Computed values

Formula; Space group; System; Method; Remark; Result
Ga5P2AsSb2; Imm2, #44; -; MACE-MPA-0 (machine-learned potential); -; energy of formation -0.27 eV per atom
FrK2As; Fm-3m, #225; (110) facet, d_slab = 5.9 Å; r2SCAN+D4; -; electron affinity 1.68 eV
Ti2CSb; R-3m; (11-20) surface, 6.4 Å film; r²SCAN; -; density of states within about 0.2 eV of the Fermi level 0.572 states/eV per atom
Mg5Rh4Pd; P4/mmm; (110) surface, 6.6 Å film; MS1; doubtful; density of states within about 0.2 eV of the Fermi level 0.636 states/eV per atom
Ti5Rh4Pt; P4/mmm; (101) surface, 11.4 Å film; HISS; -; work function 3.81 eV
MgZn2Se2Te; Cm, #8; -; GGA-PBEsol; -; volume 25.5 Å³ per atom
Sc2Ge2Se5; Cm; -; DFT-LDA; doubtful: it includes the strain energy of another functional's geometry; energy of formation -1.07 eV per atom
Sr4As2Te; I41/amd, #141; neutral As-site vacancy, calculated in a cell of 28 atoms; GGA-PBEsol; -; calculated gap between filled and empty levels 0.000 eV
wurtzite MgS; P63mc; (11-20) surface, 14.1 Å film; r²SCAN; -; surface energy 0.65 J/m²
ZrTa2Ir9; P4/mmm, #123; neutral Ta-site vacancy, calculated in a cell of 24 atoms; GGA-PBEsol; -; density of states within about 0.4 eV of the Fermi level 0.742 states/eV per atom
beta-NiC2O4; -; neutral O-site vacancy (2-fold site), calculated in a cell of 28 atoms; PBEsol+DMFT; not the ground state; "largest lasting moment of a d shell in the paramagnet 1.898 μB; largest instantaneous moment of a d shell 1.927 μB"
TiPtO4; I41md; -; HSE12+SOC; -; calculated band gap 2.90 eV